Calculated properties

| crystal | symmetry | functional | result |
|---|---|---|---|
| La₄AsNSe₂ | P2/m | r²SCAN+rVV10 | g(EF) 0.37 per eV per atom |
| CuMoO₄ | P1̄ | r2SCAN | elastic modulus c45 9.2 GPa; elastic modulus c46 2.2 GPa; elastic modulus c56 -9.9 GPa |